Q: What does r²SCAN, from the optical spectrum give for La2CF [R-3m]?
A: The plasma frequency of the Drude term is 4.29 eV.